First-principles data

r²SCAN+rVV10 gives the etch step (*O)SiF3 + HF(g) + NH3(g) → *OH + NH3(g) + SiF4(g) (HF breaking the last Si-O back bond, with NH3 as the proton's relay; once the site has reacted with 2 HF) on α-SiO2 (cristobalite) (101) functionalized with 4.9 NH2 groups per nm² (1.63 nm² surface cell) (remark: the surface is metastable, as it has a lower form) a highest occupied level of the slab relative to the vacuum level before reaction of -6.18 eV, a lowest unoccupied level of the slab relative to the vacuum level before reaction of -0.70 eV, a highest occupied energy level of the slab relative to vacuum after the reaction step and removal of any gaseous product of -5.86 eV and a bottom of the slab's unoccupied states relative to vacuum at the end of the step, with any evolved gas removed of -0.62 eV.